formula, space group, system, functional, remark, formation energy [eV]
Hf3Ge, P1, "neutral Hf vacancy (next to 4 Ge), 32-atom cell, Hf-rich", DFT-HSE06, doubtful: it includes the strain energy of another functional's geometry, 3.29